Computed values

| compound | space group | system | method | theoretical direct gap Eg,dir [eV] |
|---|---|---|---|---|
| LaTlSeTe(112̄0) surface | R3m, No. 160 | thickness t = 11.2 Å | HSE06 | 2.039 |